Compound	System	Theory	Remark	Result
a regular Si-Si bond with added F near the interface of SiO2 on Si0.5Ge0.5(001) strained to Si	1.6 Å into the Si0.5Ge0.5 from interface 1	HSE06	one site in one model; the passivant doesn't stay bonded at the defect; its depth differs with its charge; this method missed its lab check	isotropic hyperfine coupling constant A_iso of the 73Ge nucleus with the most spin density, charge state 0 -64.9 MHz
interstitial H near the HfO2/Ge(001) interface	0.2 Å into the amorphous HfO2 from interface 1, the upper (001) face of Ge against HfO2, bonded to 1 O at charge +1, bonded to 1 O at charge -1	HSE06	one site in one model; the H stays a proton, with its electrons on the stack's own atoms; this method missed its lab check	isotropic hyperfine coupling constant A_iso of the 73Ge nucleus with the most spin density, charge state 0 -140.1 MHz
missing Ge atom close to the SiO2/Ge(001) heterointerface	2.0 Å into the Ge from interface 1, at a site bonded to 4 Ge	HSE06	one site in one model; this method missed its lab check	isotropic hyperfine coupling constant A_iso of the 73Ge nucleus with the most spin density, charge state -3 -251.7 MHz
an O vacancy near the interface of GeO2 on Ge(110)	0.6 Å into the amorphous GeO2 from interface 1, at a site bonded to 2 Ge	HSE06	one site in one model; this method missed its lab check	isotropic hyperfine coupling constant A_iso of the 73Ge nucleus with the most spin density, charge state +1 -177.8 MHz